Formula; Space group; Case; Method; Remark; Result
Mg3ZnS4; Pm-3m; Al substituting for Zn, 1 in 4; PW91; -; calculated gap between filled and empty levels 0.000 eV
Bi4SeS5; Pm; sheet, 1 layer; revPBE+D3; doubtful; ionization energy 6.1 eV
CdCl2; R-3m; 2D sheet, number of layers: 5; LDA; doubtful; hole mass (harmonic mean over directions) 5.090 m_e
cubic perovskite CsCdF3; Pm-3m; Hg(Cd), 1 out of 8; PET-OMat-S (machine-learned potential); -; substitution energy 2.4 eV
SnCuPF; P4/mmm; Ag(Cu), Ag doping level: 12.5%; r2SCAN; -; density of states within about 0.4 eV of the Fermi level 0.146 states/eV per atom
Si2CGe (100); P-4m2; 12.2-Å-thick slab; PBEsol; doubtful; work function 4.4 eV
AuSn2Sb2; P-1; neutral Au(i), 30-atom supercell, elemental reference states; PBEsol; -; formation energy 0.7 eV
SnPtSe4; P2/m; As(Se) (next to 1 Pt and 2 Sn), 1 out of 16; rev-vdW-DF2; -; substitution energy 0.9 eV
Ba2MnO3; C2/c; neutral O interstitial, 24-atom cell, from the pure elements; r2SCAN+rVV10; "not the ground state; doubtful: it includes the strain energy of another functional's geometry"; formation energy -2.9 eV
Mg3H2Cl4; -; (100) surface slab, thickness ≈ 7 Å, indices referred to the ordered cell, F substituted for the outermost Cl; PBEsol; -; "height between the outermost atoms 5.721 Å; distance from a replaced site to the nearest atom of the rest of the film 1.923 Å"
Li2HfVO4; P4/mmm; -; PET-OMat-S (machine-learned potential); -; "shear modulus (Hill average) 101.4 GPa; Young's modulus (Hill average) 254.3 GPa; elastic constant C11 347.6 GPa; elastic constant C12 74.48 GPa; elastic constant C13 60.33 GPa; elastic constant C33 478.9 GPa"
PdPb2; I4/mcm; Ni(Pd), 1 out of 8; WC; -; density of states within about 0.4 eV of the Fermi level 0.510 states/eV per atom
HfSiC2; R3m; -; HSE06@PBE; -; "calculated widest gap near the Fermi level 2.096 eV; calculated gap between filled and empty levels 2.096 eV"
TiNbAlC; P-6m2; Ge(Al) (next to 6 Al and 6 Ti), biaxial ε∥ = +0.5% on (0001), doping level 1/8; PBEsol; -; density of states within about 0.4 eV of the Fermi level 0.350 states/eV per atom
CdZnTe2; P-4m2; neutral Te-on-Cd antisite, 32-atom cell, from the pure elements; SevenNet-0 (machine-learned potential); -; formation energy 1.4 eV
SnSi4C5; Cm; -; HSE06+D3(BJ); -; "calculated widest gap near the Fermi level 1.850 eV; calculated gap between filled and empty levels 1.850 eV"